{"formula": "CaLaY2In8", "sg": "R3m", "xc": "mBEEF", "remark": "doubtful: it includes the strain energy of another functional's geometry", "mixing energy relative to CaY3In8 and CaLa3In8 in the R3m structure [meV per atom]": 8.835}